{"formula": "NaCa3Cu2O6", "sg": "Cm", "case": "wavelength: 633, thickness: 10", "xc": "DFT (PBEsol)", "CIELAB b*": 9, "chroma √(a*² + b*²)": 9, "solar absorptivity of a planar surface [%]": 70, "daylight transmittance at a film thickness of 10 nm [%]": 81, "hyperbolic bandwidth [eV]": 1.47, "reflectance difference between polarizations at 633 nm [points]": 31}
{"formula": "GaLa₃Cl₃", "sg": "Pm-3m", "xc": "r²SCAN+rVV10", "computed bandgap [eV]": 0.00}
{"formula": "AgLa₃GeSe₇", "sg": "P6₃", "xc": "r2SCAN meta-GGA", "ΔH_f [eV atom⁻¹]": -1.62}
{"formula": "Ta₃O₇F", "sg": "Cmmm", "xc": "r²SCAN+rVV10", "magnetic moment [μ_B/atom]": 0.00}